crystal, symmetry, case, functional, remark, result
fourth intermediate in the aqueous cleavage of the Si-O bond of Si(OSiH3)2(NH2)-OSiH3 (a cluster model of silicon oxynitride) by H3PO4, -, "3 further explicit waters, etchant at 1 mol/L, associative path; at this point: adduct", ωB97M-V/SMD//B3LYP-D4, -, Si-O Wiberg bond order (bond to the leaving group) 0.38; IAO partial charge of the central Si 1.79 e; IAO charge q(O) of the leaving atom -0.82 e
oxygen-deficient Al-doped rutile TiO2 (2 Ti-site Al and 1 O vacancy in 16 f.u.), -, "lowest arrangement found, (110) film strained 50% of the way to the lattice of RuO2, space group Cm, the ideal rutile cell's axes a ≤ b, single domain at 0 K and fixed strain", DFT (LDA), "the same calculation in r2SCAN+rVV10 missed its lab check; the rutile cell can't hold a distortion that may lower it; for one orientation of the dopants; the cell is polar, so this may be a frozen ferroelectric's response; undoped rutile TiO2 comes out much too soft", "relative permittivity normal to the film between −1 and +1 MV/cm 89.0; P_ind normal to the film (E = 1 MV/cm, stiffer sense) 7.50 μC cm⁻²; out-of-plane Wst at 1 MV/cm (stiffer field polarity) 3.71 J/cm³"
a free-standing (011) film of 12 cation layers cut from non-polar orthorhombic (Pbcn) ZrO2, -, "indexed on a 5.0 × 5.6 × 5.2 Å cell, bare", one-shot HSE06 on r2SCAN+rVV10 orbitals and geometries, not checked against measurements, bulk energy of the parent phase with respect to monoclinic P21/c bulk 108.6 meV per cation
the reaction Ti(NH2)Br4* → TiBr4* + NH2* on N/Ti-terminated TiN(100), -, -, r2SCAN+rVV10//rev-vdW-DF2, this method puts whole depositions too far uphill, "reaction energy relative to isolated adsorbed species, without coadsorbate interactions -0.05 eV"
gaseous CCl2I2⁺, -, "doublet, rearranged, cation of: dichlorodiiodomethane", ωB97X-D3(BJ), -, Hirshfeld atomic charge of C -0.02 e; Hirshfeld atomic charge of each Cl 0.10 e; Hirshfeld atomic charge of each I 0.41 e; unpaired spin population on carbon from Hirshfeld analysis 0.03; Hirshfeld Nα − Nβ for each Cl atom 0.00; Hirshfeld Nα − Nβ for each I atom 0.49
hcp-Ru STGB (11-21)[1-100] with O solute, -, one solute per 0.84 nm² of boundary area, DFT-PBEsol, only its sign in r2SCAN was checked against measurements, "solute-induced change in the work of separation per solute atom in the Rice-Wang model, solute staying where cleavage leaves it (negative = embrittling) -3.81 eV"
reaction [Ni(H2O)6]²⁺ + C10H8N2 ⇌ [Ni(C10H8N2)(H2O)4]²⁺ + 2 H2O in aqueous solution, -, "ligand, in any protonation state: 2,2′-bipyridine", PBE0-D3(BJ)/SMD//B3LYP-D4 with no outer waters, the same calculation in ωB97M-V/SMD missed its lab check; the method's mean absolute error on like measurements is 8.8 log units, log₁₀ K_bind (25 °C) 14.1
gaseous SiN, -, name: silicon mononitride, binary-encounter-Bethe (BEB) theory on Hartree-Fock orbitals with an ωB97M-V threshold, not checked against measurements, ionization rate constant Kiz for Maxwellian electrons at Te = 2 eV 1.5e-16 m³/s; ionization rate constant Kiz for Maxwellian electrons at Te = 3 eV 1.2e-15 m³/s; ionization rate constant Kiz for Maxwellian electrons at Te = 5 eV 7.7e-15 m³/s; ionization rate constant Kiz for Maxwellian electrons at Te = 10 eV 3.8e-14 m³/s
"Dy-substituted AlN in the zinc blende structure, with a Dy cation site fraction of 8.33%", -, "no applied stress, one SQS realization with cell contents Al44Dy4N48", DFT (r2SCAN), the same calculation in HSE06 missed its lab check; 4f levels left out, theoretical band-gap energy (counting any defect levels) 3.6 eV
gas-phase protolysis CoCp2 + HCl → CoCpCl + CpH, -, -, PW6B95-D3(BJ)//ωB97X-D3(BJ), the same calculation in ωB97M-V missed its lab check on activation energies; a lower saddle may exist, activation enthalpy at 298 K relative to the separated reactants on the doublet surface 99.3 kJ/mol
gaseous CoCl2(tmeda), -, name: dichloro(tetramethylethylenediamine)cobalt, ωB97M-V//ωB97X-D3(BJ), -, "ΔE_relax (cation, neutral geometry → cation geometry) -0.32 eV; energy change on structural relaxation of the anion after vertical electron attachment -0.22 eV"
oxygen vacancy in 2:3:1 amorphous In-Ga-Zn oxide (In:Ga:Zn cation ratio), -, "174-atom supercell, sample 8", DFT (r2SCAN), a learned potential made the glass; not checked against measurements, "arithmetic mean of the locally relaxed energies at all O sites, relative to the lowest-energy form found, at charge +2 1.62 eV; std. dev. of the energy over all O sites, charge +2, locally relaxed structures 0.71 eV"
the gas-phase ion-pair formation e⁻ + HfH(iPr)3 → HfH(iPr)2⁺ (rearranged) + iPr⁻ + e⁻, -, -, PBE0-D3(BJ)//ωB97X-D3(BJ), not checked against measurements, 0 K thermochemical limit for the reaction 8.76 eV
amorphous gallium-zinc oxide (1:2 Ga:Zn), -, "Zn atom (bonded to 4 O; to 5 O without the defect; 2.30 Å from the defect) at an O vacancy holding two H (charge +2; as one H on metal and a hydroxyl; the missing O was bonded to 2 Ga and 1 Zn; nearest metals Ga at 1.8 Å, Ga at 1.9 Å, Zn at 2.3 Å, Zn at 2.7 Å and Zn at 3.6 Å)", HSE06 on r2SCAN geometries, such values missed their lab check; a learned potential made the glass, zinc-67 quadrupolar coupling C_Q 47.7 MHz
the reaction PF3* → PF2* + F* on Si-terminated hexagonal MoSi2(10-11), -, -, harmonic transition-state theory on RPBE//rev-vdW-DF2, the surface itself rearranges, "log10 of the reverse rate coefficient in s⁻¹ per surface site at 300 °C, for unit coverages of the reacting species 1.7"
the gas-phase dissociative electron attachment e⁻ + GeMe(CF3) → GeMe⁻ + CF3, -, -, B2GP-PLYP-D3(BJ)//ωB97X-D3(BJ), not checked against measurements, 0 K thermochemical limit for the reaction 2.01 eV
bare molybdenum(110), -, "reaction Mo(NtBu)2(NMe2)2 → Mo(NtBu)(NMe2)2* + NtBu* (Mo(NtBu)2(NMe2)2 = bis(tert-butylimido)bis(dimethylamido)molybdenum) at a full inhibitor layer of bis(dimethylamino)dimethylsilane (bound by SiMe2(NMe2)2 → SiC6H17N2* + ½ H2; 2.0 per nm²), A = 1.54 nm², P = 10 Pa", transition-state theory on rev-vdW-DF2//r2SCAN+rVV10, "not checked against measurements; from a constrained structure, not a true saddle; its electronic state is in doubt; with estimated vibrations", "common logarithm of the forward reaction rate coefficient (per second, from the adsorbed state) at 250 °C -51.2"
isolated neutral V–Xe atom pair, -, "lowest-lying state found, rV(r)/(Z_1Z_2) in atomic units", scalar-relativistic r2SCAN, not checked against measurements, screening function Φ(R = 0.7 Å) 0.0254; screening function Φ(R = 0.8 Å) 0.0184; screening function Φ(R = 0.9 Å) 0.0137
the reaction SiCl2CH3* → CH3* + SiCl2* on Si-terminated TiSi(210) (axes b < c < a), -, -, RPBE//rev-vdW-DF2, not checked against measurements, "reaction energy relative to isolated adsorbed species, without coadsorbate interactions 0.94 eV"
fcc Rh(111) / Si-terminated fluorite CoSi2(111) junction, -, "layers listed bottom to top, 13:7 commensurate supercell, up to 1.3% strain, close-packed directions misaligned by 5° between successive crystals", DFT (r2SCAN), an idealized interface, "interlayer distance, lower Rh to upper CoSi2 1.34 angstrom; minimum Rh-Si interatomic distance, lower Rh to upper CoSi2 2.29 angstrom; minimum Rh-Co interatomic distance, lower Rh to upper CoSi2 2.56 angstrom"
"gas-phase dissociative electron attachment e⁻ + Fe(C4H6) → Fe⁻ + 1,3-C4H6", -, ligand: butadiene, ωB97M-V//ωB97X-D3(BJ), "not checked against measurements; unsure, as CCSD(T) disagrees", 0 K thermochemical limit for the reaction 0.64 eV
clean α-Al2O3(0001) surface, -, "I atom (bonded to Al of the surface) of reacted HfI4 (split into HfI3 (on Al and O) and I (on Al)), areal coverage of 0.73 per square nanometer", PBEsol ΔSCF on r2SCAN+rVV10 geometries, "its lab check passed, but had no case like this; other products may be lower", I 3d5/2 XPS binding energy referred to the vacuum level of the surface before adsorption and calibrated to a single measured peak 623.71 eV
"wz-GaN:Ca,Si with 12.5% Ca and 12.5% Si as percentages of all cation sites", -, "no applied stress, one SQS realization with cell contents Ga36Ca6Si6N48", DFT (r2SCAN), the same calculation in r2SCAN+rVV10 missed its lab check, electronic dielectric constant in the basal plane 5.35; high-frequency relative permittivity ε∞ along c 5.45
cubic Mg3TiNi2, #227, cell and coordinates from the r²SCAN meta-GGA, DFT (r2SCAN), -, ballistic conductance per unit area across the (001) plane 0.324 ×10¹⁵ S/m²; ballistic conductance per unit area across the (110) plane 0.329 ×10¹⁵ S/m²; ballistic conductance per unit area across the (111) plane 0.337 ×10¹⁵ S/m²